First-principles data

formula & theory & remark & first-neighbour Pd distance at the step foot [angstrom] & net Bader charge at the bottom of the step [e] & absolute value of the Hirshfeld magnetic moment at the step's foot [μ_B] \\
\hline
single Ir atom adsorbed at the B step edge (triangular microfacet) of Pd(111) & PBEsol & the adatom is metastable, as it's lower once it enters or rearranges the surface & 2.50 & -0.01 & 1.08 \\